- Ba2TiTaO6 (space group P4/mmm, #123), +2% (001) biaxial strain, out-of-plane dimension fixed: DFT (PBE) net magnetic moment μ 0.04 μ_B/atom
- ScN (space group Fm-3m, #225): DFT-LDA density of states at the Fermi level 0.034 states/eV per atom
- FeCoNi (space group P3m1, #156), under +2.4% shear between [0001] and [1-100]: PET-OMat-S (machine-learned potential) energy relative to the unstrained structure 0.693 meV per atom, τ 0.818 GPa
- Eu2CrC2 (space group Pnma, #62): PBE+U maximum atom-resolved spin moment 6.730 μB
- BiSbSeTe2 (space group Pm): PBE+D3(BJ) smallest first-neighbour distance of tellurium 2.961 Å, distance from Te to its farthest first-shell neighbor 3.146 Å
- Tl2SnGeCl6 (space group P4/mmm), at 8 GPa: DFT (PBEsol) cell volume per atom 24.6 Å³/atom
- TiMoN2 (space group P4/mmm, #123): DFT-LDA (remark: without LO-TO splitting) maximum zone-center phonon frequency (no LO-TO splitting) 542 1/cm
- Cs2TeSe2 (space group Cmc2_1, #36), +1.6% axial strain along [010] at fixed cross-section: DFT-LDA me* 0.55 mₑ